DFT results

[LAK on r²SCAN geometries] low-density amorphous InGaZnO4 (5.53 g/cm³), O atom (bonded to 1 In, 1 Ga and 1 Zn; 3.11 Å from the defect) at an O vacancy holding one H (charge -1; as H on metal; the missing O was bonded to 1 In, 1 Ga and 2 Zn; nearest metals Ga at 1.9 Å, Zn at 2.0 Å, In at 2.2 Å, Zn at 2.7 Å and Ga at 3.5 Å) (remark: such values missed their lab check; a learned potential made the glass; it may ionize in a larger cell; metals trap two of the electrons, and in HSE06 such forms are almost never as stable as charge +1): ¹⁷O quadrupolar coupling constant C_Q = 4.68 MHz